Calculated properties

Crystal, Symmetry, Case, Functional, Remark, Surface energy [J/m²]
Pd3Pb2S2, R-3m, (0001) surface, r2SCAN+rVV10, -, 0.6
La3ZnO, Imma, (1 1 0)-oriented surface, DFT (r2SCAN), -, 0.9
Zr2CuSi4, Cmcm, (1 5 0)-oriented surface, r2SCAN+rVV10, -, 2.0
Zr2CuSi2, C2/m, (2 0 -1)-oriented surface, DFT (r2SCAN), -, 2.0
8H-zinc sulfide, P63mc, (11-22)-oriented surface, DFT (r2SCAN), -, 0.7
A15 Nb3Ge, Pm-3n, (110) surface, DFT (r2SCAN), -, 2.0
columbite-type nickel niobate, -, (1 1 1)-oriented surface, r2SCAN+U, -, 1.2
Na4Sn2Bi5, P2/m, (112) surface, r2SCAN+rVV10, perhaps lowered by a distortion, 0.3
YSc3O6, Ia-3, (111) surface, r2SCAN+rVV10, -, 1.2
C49 zirconium disilicide, -, (1 5 1)-oriented surface, DFT (r2SCAN), -, 1.6
LiNbO3-type ZnTiO3, R3c, (10-14) surface, DFT (r2SCAN), -, 1.3
AgCuZnSiTe4, I-4, (1 0 2)-oriented surface, DFT (r2SCAN), -, 0.4
BaCd, Pm-3m, (1 1 0)-oriented surface, DFT (r2SCAN), -, 0.5
BaAu4Al4, I4/m, (1 1 0)-oriented surface, DFT (r2SCAN), -, 1.0
Hg4TeSe3, R3m, (11-20) surface, r2SCAN+rVV10, -, 0.3
KInSe2, I-42d, (1 0 1)-oriented surface, r2SCAN+rVV10, -, 0.4
Zn2ZrO4, C2/m, (100) surface, DFT (r2SCAN), -, 0.6
Sr2BiTaO6, C2/m, (110) surface, DFT (r2SCAN), perhaps lowered by a distortion, 0.7
NbCl4 (niobium tetrachloride), C2/m, (3 1 -1)-oriented surface, r2SCAN+rVV10, -, 0.2
DyZn5, P6/mmm, (20-21)-oriented surface, DFT (r2SCAN), -, 1.3
Ruddlesden-Popper Sr2MoO4, -, (0 0 1)-oriented surface, DFT (r2SCAN), -, 0.9
MnNiAs, Pnma, (1 1 2)-oriented surface, DFT (r2SCAN), -, 1.0
WC-type hafnium monosulfide, P-6m2, (10-10)-oriented surface, DFT (r2SCAN), -, 1.8
Fe6SiB2, P-62m, (11-21)-oriented surface, DFT (r2SCAN), -, 2.0
epsilon-indium monoselenide, -, (10-13)-oriented surface, r2SCAN+rVV10, -, 0.6
cubic spinel zinc gallate, -, (3 1 1)-oriented surface, DFT (r2SCAN), may be polar, 1.6
Er2Sc3S6, C2/m, (1 0 -1)-oriented surface, DFT (r2SCAN), -, 0.6
Y2Ni, C2/m, (10-1) surface, DFT (r2SCAN), -, 0.9
CoBe2, Fd-3m, (2 1 0)-oriented surface, DFT (r2SCAN), -, 2.8
SrB2S4, P21/c, (1 1 1)-oriented surface, DFT (r2SCAN), -, 0.3
Sr2FeO4, I4/mmm, (0 0 1)-oriented surface, DFT (r2SCAN), -, 0.7
HoFe2B2, I4/mmm, (1 1 6)-oriented surface, DFT (r2SCAN), -, 2.3